When a surface O atom (bonded to 2 H and Ta; donating an H bond to Br; 2.0 Å below the adsorbate-free surface's top heavy atom) beside reacted HBr (split into Br (on Ta) and H (on O)) on amorphous Ta2O5 surface with OH at an areal density of 4.7 nm⁻² (coverage 0.79 per nm²) is calculated with HSE06 ΔSCF on r²SCAN+rVV10 geometries (remark: its lab check passed, but had no case like this; one small patch, and a learned potential made the glass; the surface is metastable, as it has a lower form; other products may be lower), the E_B(O 1s) (adsorbate-free surface E_vac = 0, calibrated to one experimental line) is 538.69 eV and the ΔE_B(O 1s) relative to the substrate line is 3.38 eV.
When the gas-phase protolysis Si(CH3)(N(CH3)2)(NH2)2 + NH3 → Si(N(CH3)2)(NH2)3 + CH4 is calculated with transition-state theory with Eckart tunneling on CCSD(T)//ωB97X-D3(BJ) (remark: the same calculation in ωB97M-V missed its lab check on rates), the log10 k_HPL at 100 °C (k in cm³/molecule/s) is -40.7, the log10 k_HPL at 200 °C (k in cm³/molecule/s) is -35.2, the log10 k_HPL at 300 °C (k in cm³/molecule/s) is -31.5 and the log10 k_HPL at 400 °C (k in cm³/molecule/s) is -28.9.
When the gas-phase protolysis Ta(NH2)3F2 + NH3 → Ta(NH2)4F + HF is calculated with PBE0-D3(BJ)//ωB97X-D3(BJ) (remark: the same calculation in ωB97M-V missed its lab check on transition metals' reaction enthalpies), the reaction enthalpy ΔH_r (298 K) is 102.4 kJ/mol.
When a Zn atom (neighbours O at 2.00, 2.00, 2.19 and 2.28 Å; H at 1.59 Å; nearest metal Zn at 2.96 Å; 1.59 Å from the defect) at interstitial H (charge -1; as H on metal; nearest metals Zn at 1.6 Å, Ga at 1.7 Å, Zn at 3.0 Å, Ga at 3.2 Å and In at 3.3 Å) in amorphous InGaZnO4 (cooled at 3 K/ps) is calculated with DFT (r2SCAN) (remark: such values missed their lab check; a learned potential made the glass; usually not the lowest form at this charge), the electric quadrupole interaction constant C_Q(⁶⁷Zn) is 31.3 MHz and the electric-field-gradient (EFG) asymmetry η is 0.82.
When an O atom (neighbours Ga at 1.86 Å (which has 3 O), Ga at 1.87 Å (4 O), Ga at 2.33 Å (5 O); 3.0 Å from the defect) at an O vacancy with one H 3.7 Å away (charge 0; as H on metal; the missing O was bonded to 3 Ga; the metals nearest to the vacant site are Ga at 1.7 Å, In at 2.2 Å, In at 2.3 Å, In at 3.0 Å and Ga at 3.4 Å) in a-In-Ga-O (cation ratio In:Ga = 1:2) is calculated with HSE06 on r²SCAN geometries (remark: not checked against measurements; a learned potential made the glass; this form is never the stable one in HSE06), the one-third of the trace of the ¹⁷O hyperfine tensor is -19.9 MHz, the principal value of A(¹⁷O) with the smallest magnitude is -12.4 MHz, the ¹⁷O hyperfine coupling A_yy (intermediate-magnitude principal value) is -12.7 MHz and the principal ¹⁷O hyperfine coupling constant of largest magnitude is -34.6 MHz.
When gaseous SiH2(PH3) (name: dihydrido(phosphine)silicon) is calculated with G0W0@ωB97X-D3(BJ)//ωB97X-D3(BJ) (remark: not checked against measurements), the electron binding energy of occupied level 6, numbered downward from the highest with degenerate levels taken together is 22.4 eV.
When aqueous H2O2–NH3 oxidation of the Ge–H bond of Ge(SiH3)3–H as a molecular model of SiGe (3 further explicit waters, etchant at 1 mol/L, its parts already together, one-step oxidation) is calculated with r²SCAN-D4/SMD//B3LYP-D4 (remark: this method missed its lab check; B3LYP-D4 and ωB97M-V disagree, so the saddle may be misplaced; ωB97M-V's barriers for Ge and SiGe are far above those from measured etch rates), the ΔG‡ at 25 °C (maximum rise in G from the reactants or any prior minimum) is 88.1 kJ/mol and the log₁₀(k_TST/s⁻¹) per bond (25 °C, [preassociated etchant] = 1 M) is -2.6.
When an O atom (neighbours Ga at 1.82 Å (which has 3 O), Zn at 1.97 Å (4 O), In at 2.26 Å (6 O); 1.74 Å from the defect) at an O vacancy (charge 0; the missing O was bonded to 1 In, 1 Ga and 1 Zn; nearest metals Ga at 1.4 Å, Zn at 2.0 Å, In at 2.0 Å, In at 3.3 Å and Zn at 3.4 Å) in amorphous In-Ga-Zn-O (In:Ga:Zn = 2:3:1) is calculated with r²SCAN with half a core hole (remark: such values missed their lab check; a learned potential made the glass), the O K-edge XAS onset shift vs. the same atom in the defect-free structure is 0.11 eV and the ΔE_centroid (O K-edge XAS, relative to the same atom without the defect) is 0.18 eV.
When the anatase polymorph of TiO2 with 1 In and 1 Ta incorporated substitutionally at Ti sites for every 16 formula units (lowest arrangement found, stress-free, space group Pmm2, the ideal anatase cell's axes a ≤ b) is calculated with DFT (LDA) (remark: the same calculation in PBEsol on the r2SCAN+rVV10 structure missed its lab check), the high-frequency dielectric constant along a is 6.58, the clamped-ion permittivity along the b axis is 6.53 and the ε_∞ along c is 5.96.
We ran DFT (r2SCAN) on InP (indium phosphide) (space group P6_3mc, #186) (wurtzite structure, in tension along [2-1-10], other stresses relaxed) and found that its volumetric strain at a tensile strain of 15% is 4.6 %, its volumetric strain at a tensile strain of 17.5% is 4.7 %, its volumetric strain at a tensile strain of 20% is 4.5 %, its volumetric strain at a tensile strain of 22.5% is 4.2 %, its volumetric strain at a tensile strain of 25% is 3.5 % and its volumetric strain at a tensile strain of 27.5% is 2.2 %.
We ran DD-PBE0 on HSE06 geometries on the (Al_{Zr} + Sc_{Hf}) complex in ordered Hf0.5Zr0.5O2 (space group Pc, #7) (polar orthorhombic phase, Hf and Zr in alternate (001) planes, charge -1, spin 1/2, about C1 symmetry, nucleus: O with 1 Al at 1.98 Å, 1 Zr at 2.04 Å and 1 Hf at 2.13 Å, 2.5 Å from the atom with the most spin) (remark: this charge is never the stable one) and found that its a_iso(¹⁷O) is -14.9 MHz, its anisotropic ¹⁷O hyperfine coupling constant b (A∥ = a + 2b) is -13.4 MHz, its ¹⁷O C_Q is -1.39 MHz and its N↑ − N↓ in the atom's Voronoi cell is 0.077 electrons.
We ran HSE06 ΔSCF on r²SCAN geometries on the (O_{P} + Zn_{Ga}) complex in zinc blende gallium phosphide (space group F-43m, #216) (charge 0, atom: Zn with 3 P at 2.29 Å, part of the defect) (remark: such values missed their lab check, which had only other elements; one k-point can split like atoms by about 0.3 eV) and found that its Zn 2p XPS chemical shift vs. Zn on the Ga site (q = -1) is 0.95 eV.
When the elementary step NH3(ad) → NH2(ad) + H(ad) on acac-modified Ir(211) (ligand density 1.6 nm⁻²) (1.82 nm² cell, acac: acetylacetonate) is calculated with rev-vdW-DF2 (remark: this method missed its lab check on clean surfaces' barriers; the layer has a lower arrangement that the search missed; counts from the reactant's rearranged layer; the search may have missed a lower arrangement of the layer), the E_a,rev (from separately adsorbed products) is 1.58 eV.
We ran LAK on r²SCAN geometries on heavily Pb-doped 4H-SiC (P6_3mc) with 2.78% substitution on the C sublattice (1.3×10²¹ cm⁻³) (periodic array of neutral dopants, site beside 4 Si (hexagonal), at the undoped r2SCAN lattice, site symmetry 3m, no spin-orbit coupling) (remark: not checked against measurements; another form is close in energy, and other methods may prefer it) and found that its computed centroid of the Pb p-derived gap state above the VBM is 1.17 eV, its computed bottom of the Pb p level in the gap, above the valence band edge is 0.62 eV, its computed E_top − E_VBM of the Pb p level in the gap is 1.85 eV, its in-gap Pb p-level filling is 100 % and its lead share of the lead p level in the band gap is 33 %.
We ran r²SCAN with semicore states on a Zn atom (bonded to 4 O at 1.91 to 2.02 Å) in amorphous Ga-Zn oxide (Ga:Zn = 1:5) (defect-free, quenched sample 3) (remark: such values missed their lab check; a learned potential made the glass) and found that its electric quadrupole interaction constant C_Q(⁶⁷Zn) is 13.9 MHz.
We ran B3LYP-D4/C-PCM on Si-H bond breaking by aqueous OH⁻ etchant on silicon (Si(SiH3)3-H cluster model) (1 further explicit water, etchant at 1 mol/L, associative path) (remark: this method missed its lab check; with so few waters the barrier may be far off) and found that its free energy difference at 25 °C between the two points that fix the ωB97M-V barrier (upper minus lower) is 69.2 kJ/mol.
We ran PW6B95-D3(BJ)//ωB97X-D3(BJ) on the gas-phase protolysis Cu(iPr-amd) + (CH3)2NNH2 → Cu(CH3N(CH3)NH) + HiPr-amd (HiPr-amd: N,N'-diisopropylacetamidine, iPr-amd: N,N'-diisopropylacetamidinate) (remark: the same calculation in ωB97M-V missed its lab check on transition metals' reaction enthalpies) and found that its reaction enthalpy ΔH_r (298 K) is 37.2 kJ/mol.
When one He atom in CaMgSi2O6 (amorphous) is calculated with r²SCAN on r²SCAN+rVV10 geometries (remark: not checked against measurements; a learned potential made the glass; in some cells what the saddle joins is unconfirmed, or the barrier is only a lower bound for its path), the 5-cell median of the bottleneck energy on the easiest permeation path through the glass, relative to the permeant in vacuum is 0.92 eV and the median E_a for diffusion (highest transition state on the easiest route through the glass vs. the most stable site, n = 5 cells) is 0.81 eV.
When Ca on Hf's site next to interstitial Cu in monoclinic HfO2 (space group P21/c) (charge +2, spin 1/2, about C1 symmetry, nucleus: Hf with 7 O at 2.04 to 2.23 Å, 2.1 Å from the atom with the most spin) is calculated with hybrid DFT (HSE06), the N↑ − N↓ in the atom's Voronoi cell is -0.006 electrons and the atomic d spin population ρ_d (PAW sphere) is -0.007 electrons.
When an Au_{i} center in zinc blende Ge0.5Si0.5 (ordered model, charge +1) is calculated with DFT (r2SCAN), the Au–Si interatomic distance (3 closest Si neighbours) is 2.45 Å and the Au–Ge interatomic distance (3 closest Ge neighbours) is 2.54 Å.
When a bilayer of MoSSe (S-Mo-Se from the bottom) on MoSSe (Se-Mo-S from the bottom) midway between AbA BcB and AbA CaC stacking (under a vertical pressure of 1 GPa, sites lettered from the bottom, anions in capitals) is calculated with optB86b-vdW (remark: not checked against measurements; sensitive to the choice of valence shells), the enthalpy relative to AbA BcB stacking is 23.21 meV per unit cell and the interlayer separation measured between the facing planes of atoms is 2.990 Å.
When the reaction AlH3(N(CH3)3)* → AlH2(N(CH3)3)* + H* on Al/Rh-terminated RhAl(110) precovered with 15.8 Rh per nm² (1.01 nm² cell) is calculated with harmonic transition-state theory on RPBE//rev-vdW-DF2 (remark: an adsorbed state may be short-lived; it may split as it lands; may be too fast, as any rise to the separated fragments isn't counted), the log10 of the rate constant of the forward reaction in s⁻¹ at 200 °C is 12.6, the log10 of the rate constant of the forward reaction in s⁻¹ at 300 °C is 12.7 and the log10 of the rate constant of the forward reaction in s⁻¹ at 400 °C is 12.8.
We ran PBE0-D3(BJ) on r²SCAN+rVV10 geometries on the reaction Si-O + NH3 → Si-NH2 + H-O of one molecule with one Si-O bond in TiSi2O6 (amorphous) (at one 1.6 Å bond picked as typical, with the attacked Si bonded to 4 O, and the leaving O to 1 Si and 2 Ti at angles of 100° and 151° to the bond) (remark: the same calculation in r2SCAN+rVV10 missed its lab check on reaction energies; a learned potential made the glass; other bonds change too; the search is unsure in glasses with a metal; the attacked bond doesn't fully break; includes a lasting rearrangement of the glass) and found that its ΔE_r with respect to the isolated gas molecule and the empty glass host (exothermic if < 0) is 0.63 eV.
When the N2/MgO(100) adsorption system with a bare substrate (coverage 0.71 per nm², intact) is calculated with r²SCAN+rVV10, the shortest interfacial N-Mg bond, adsorbate N to substrate Mg is 2.41 Å and the largest-magnitude change in N-N bond length on adsorption (signed) is 0.001 Å.
When SiH3SiH2 adsorbed on Ru(10-15) precovered with 5.9 Si per nm² (1.35 nm² cell) is calculated with rev-vdW-DF2 (remark: an adsorbate has partly split), the nearest-neighbour Si_ads–Ru_surf distance is 2.33 Å, the nearest-neighbour H_ads–Ru_surf distance is 1.70 Å, the longest Si-H bond length in the adsorbate is 1.80 Å and the Si–Si bond length in the adsorbate is 2.93 Å.
When the etch step (*O)3SiF + HF(g) → (*O)2SiF2 + *OH (HF breaking the Si-O back bond; once the site has reacted with 1 HF) on dehydroxylated α-quartz SiO2(0001) with siloxane bridges (1.44 nm² cell) is calculated with transition-state theory on HSE06-D3(BJ)//r²SCAN+rVV10 (remark: r2SCAN+rVV10 missed its lab check on barriers), the log10 of the rate of passage through the TS in s⁻¹ per free site from the gas-phase reactant at 1 Torr and 25 °C is -13.2, the log10 of the rate of passage through the TS in s⁻¹ per free site from the gas-phase reactant at 1 Torr and 250 °C is -6.5, the log10 of the rate of passage through the TS in s⁻¹ per free site from the gas-phase reactant at 1 Torr and 600 °C is -2.9, the log₁₀[k(25 °C)/s⁻¹] for reaction from the adsorbed complex is -7.8 and the log₁₀[k(250 °C)/s⁻¹] for reaction from the adsorbed complex is 0.5.
When 1L-HfSe2 on polar 1L-CuBiP2Se6 (√3×√3 on 1×1 cells, rotated by 30°, the polar layer strained to fit, the polar layer's dipole towards HfSe2, which lies on its side with the Cu) is calculated with r²SCAN+rVV10 (remark: not checked against measurements), the E_VBM(HfSe2) − E_VBM(polar layer) is -0.199 eV, the E_v of HfSe2 (vacuum level below the polar layer set to zero) is -6.140 eV, the CBO (HfSe2 CBM minus polar-layer CBM) is -0.995 eV and the HfSe2 conduction band edge position versus the vacuum level outside the polar layer's bottom surface is -5.196 eV.
When a Zn atom (bonded to 4 O; 3.64 Å from the defect) at an O vacancy with one H 3.0 Å away (charge -1; as H on metal; the missing O was bonded to 1 In and 2 Zn; the metals nearest to the vacant site are In at 1.5 Å, Zn at 1.7 Å, Zn at 2.6 Å, Ga at 3.1 Å and Zn at 3.1 Å) in amorphous In-Ga-Zn-O (In:Ga:Zn = 1:1:4) is calculated with LAK on r²SCAN geometries (remark: such values missed their lab check; a learned potential made the glass; metals trap two of the electrons, and in HSE06 such forms are almost never as stable as charge +1), the electric quadrupole interaction constant C_Q(⁶⁷Zn) is 25.1 MHz.
When an O atom (neighbours Zn at 1.98 Å (which has 4 O), Ga at 2.00 Å (5 O), Zn at 2.05 Å (4 O), In at 2.28 Å (6 O)) in amorphous In-Ga-Zn-O (In:Ga:Zn = 2:1:3) (defect-free, quenched sample 6, 1 eV broadening, energy scale calibrated to ZnO's measured peak) is calculated with LAK with a full core hole on r²SCAN geometries (remark: such values missed their lab check; a learned potential made the glass), the O K-edge absorption onset at a cross section of 0.25 Mb is 532.32 eV, the centre of gravity of the oxygen K-edge X-ray absorption spectrum over 528–548 eV is 538.00 eV, the X-ray absorption peak energy E_p (O K edge, 1st of 4 peaks) is 534.0 eV, the O K-edge NEXAFS peak energy (2nd peak out of 4) is 535.4 eV, the position of the 3rd of 4 oxygen K-edge X-ray absorption peaks is 538.2 eV and the energy position of peak 4 of 4 in the O K-edge X-ray absorption near-edge structure is 541.9 eV.
We ran ωB97M-V//ωB97X-D3(BJ) on the product complex of the gas-phase ligand exchange Ti(N(CH3)2)3Cp + AlCl3 → Ti(N(CH3)2)3Cl + AlCpCl2 (singlet) (remark: not checked against measurements) and found that its enthalpy relative to the separated reactants at 298 K is -51.9 kJ/mol.
When the fcc Rh Σ9 (221)[1-10] symmetrical tilt grain boundary containing Ru (substituting for Rh, 2.31 solute atoms per nm²) is calculated with PBEsol + Landauer transport (remark: the same calculation in r2SCAN missed its lab check on pure metals' clean boundaries; may not be converged), the increase in resistance-area product over the clean boundary is 0.035 fΩ m², the resistance-area product is 0.442 fΩ m², the mean electron reflectance is 49.8 % and the Landauer conductance divided by cross-sectional area is 1.126 ×10¹⁵ S/m².
We ran ωB97M-V/SMD//B3LYP-D4 on the aqueous cleavage of the Si-O bond of SiH(GeH3)2-OH (a cluster model of SiGe) by HF with H3O⁺ (3 further explicit waters, etchant at 1 mol/L, its parts already together, associative path) (remark: this method missed its lab check; no saddle was found, so a constrained structure stands in for it) and found that its ΔG_TS2 relative to the free reactants (Si-O breaking, T = 25 °C) is 12.1 kJ/mol.